Computed values

formula  space group  case  method  remark  result
MgZn$_{3}$Te$_{3}$Se  Amm2  -  DFT (LDA)  -  cell volume per atom 27.2 Å^3/atom
Sr$_{3}$Ga$_{4}$  Immm  -  PET-OMAD-S (machine-learned potential)  without LO-TO splitting  highest-frequency Γ mode without LO–TO splitting 197 cm⁻¹
Na3MnH6  R-3  biaxially strained by -1.2% in the (11-20) plane  hybrid DFT (HSE06)  -  cell volume per atom 10.6 Å^3/atom
RbLiHgF$_{6}$  P312  keeping the KLiHgF$_{6}$ lattice  DFT (r2SCAN)  without LO-TO splitting  highest-frequency Γ mode without LO–TO splitting 474 cm⁻¹
strontium orthostannate  Cmce  -3% equibiaxial strain in (100)  DFT (r2SCAN)  -  cell volume per atom 14.3 Å^3/atom
Sr$_{2}$As$_{2}$O$_{2}$Te$_{3}$  C2/m  -  DFT (r2SCAN)  -  d$_{avg}$ (As site to first-shell neighbours) 1.777 angstrom
Na$_{3}$AuC$_{4}$N$_{4}$  R3c  -  hybrid DFT (HSE06)  -  bulk modulus B 20 GPa
CuPO$_{2}$  I$\bar{4}$2d  keeping the CuBO$_{2}$ lattice  hybrid DFT (HSE06)  -  DOS within ~0.2 eV of E$_{F}$ 0.282 states/eV per atom